Computed values

| Formula | Symmetry | System | Functional | Magnetization M [Bohr magnetons per atom] |
|---|---|---|---|---|
| quaternary Heusler SnCoRhMn | F-43m, cubic | (110) face, 6.4 Å film | DFT-HSE06 | 1.45 |
| Ni5Rh4 | I4/mmm, tetragonal | (100) face, 3.9 Å film | DFT-r2SCAN | 1.07 |
| CoRuSc2 | Fm-3m, cubic | (110) face, 4.4 Å film | DFT-r2SCAN | 0.36 |
| MnCu4In | P63mc | (10-10) surface, 12.7 Å film | DFT-PBEsol | 0.66 |
| Mn2NbZr | Fm-3m, cubic | (110) face, 8.7 Å film | DFT-r2SCAN | 1.22 |
| IrNb | - | (101) slab, about 9 Å thick, with V for the outermost Nb | MGGAC | 0.41 |
| RhZnF6 | R-3, rhombohedral | (10-10) face, 7.2 Å film | DFT-PBEsol | 0.12 |
| Au6Pd3Mn2 | C2/m, monoclinic | (001) face, 9.8 Å film | optPBE-vdW | 0.84 |
| VTiGe | P4/nmm, tetragonal | (001) face, 14.0 Å film | DFT-r2SCAN | 0.24 |
| GdFe2B2 | I4/mmm | (100) surface, 7.2 Å film | vdW-DF-cx+U | 1.92 |
| Zn2Ni2Co4C | P4/mmm, tetragonal | - | DFT-r2SCAN | 0.47 |
| CrRu5Al4 | P4/mmm | (101) surface, 11.6 Å film | AM05 | 0.11 |
| MnLa2KO5 | Immm, orthorhombic | - | r2SCAN+rVV10 | 0.44 |
| TmH3 | P6_3/mmc, hexagonal | - | DFT-HSE06 | 0.50 |
| VTe5 | Cmcm, orthorhombic | - | DFT-PBEsol | 0.16 |
| PuB12 | Fm-3m, cubic | (001) face, 3.7 Å film | DFT-r2SCAN | 0.33 |